Calculated properties

Within DFT-r2SCAN, Ni2FeGaN in No. 123 is found to have an E_form of -0.2 eV atom⁻¹.

Within rSCAN, WIr2Ga in No. 123 is found to have an electronic density of states near the Fermi level (within about 0.2 eV) of 0.329 states/eV per atom and an average electron speed at the Fermi level of 7.086 10⁵ m/s.

C4H5BrClN3 in No. 2 was studied in HSE06+D3, where its lattice constant a equals 5.905 angstrom, its cell length b equals 7.340 angstrom, its lattice parameter c equals 8.436 angstrom, its volumetric mass density equals 2.031 g cm⁻³ and its mean NN distance equals 1.236 angstrom.

Within DFT-PBEsol, ordered AuCd0.5Zn0.5 in No. 123 is found to have a volume per atom of 17 Å^3/atom.

Ag8Al in No. 139 was studied in PET-OMAD-S (machine-learned potential), where its E_form equals 0.0 eV atom⁻¹.

PtCoCu6 in P4/mmm was studied in EAM (force field), where its volume per atom equals 12 Å^3/atom.

CoRu6Cu5 in No. 71 was studied in DFT-r2SCAN, where its volume per atom equals 13 Å^3/atom.

Within DD-RSH-CAM+SOC, C22H12S4 in No. 2 is found to have a calculated min. direct gap of 3.109 eV.

Within PET-OMAD-S (machine-learned potential), BeCd3S2Se2 in No. 160 (remark: without LO-TO splitting) is found to have a highest Γ-point phonon frequency of 539 cm⁻¹.

bromoform (CHBr3) in No. 173 was studied in GLLB-SC (remark: doubtful), where its direction-averaged hole mass m_h (harmonic mean) equals 4.474 m0.

Within DFT-r2SCAN, Pb4PtSe2Te3 in No. 107 is found to have a volumetric mass density of 8.711 g cm⁻³, a mean NN distance of 2.903 angstrom, a lattice constant a of 4.368 angstrom, a lattice parameter c of 31.26 angstrom and an avg. NN distance at the Pt site (6 neighbors) of 2.917 angstrom.

LuYO4 in No. 8 was studied in DFT-HSE06 (remark: doubtful), where its average electron effective mass equals 1.00 m0.